DFT results

* CuHfLa (P4/nmm, No. 129): r2SCAN meta-GGA resistivity–mean free path product along the worst axis 36.5 ×10⁻¹⁶ Ω m²
* GaZrPd₂ (Pmmn, No. 59): r2SCAN meta-GGA resistivity–mean free path product along the worst axis 17.8 ×10⁻¹⁶ Ω m²